Simulation summary

the reaction AlCpCl2* → AlCl2* + (Cp)* on Al/Cu-terminated η2-CuAl(001) (axes b < c < a) was studied in harmonic transition-state theory on RPBE//rev-vdW-DF2, where its log10 k_fwd (s⁻¹) at 200 °C equals 4.3, its log10 k_fwd (s⁻¹) at 300 °C equals 5.8, its log10 k_fwd (s⁻¹) at 400 °C equals 6.9, its log10 of the reverse reaction rate per site in s⁻¹ at unit coverages and 300 °C equals 7.2 and its log10 of the reactive uptake coefficient per gas-surface collision at T = 300 °C equals -3.5.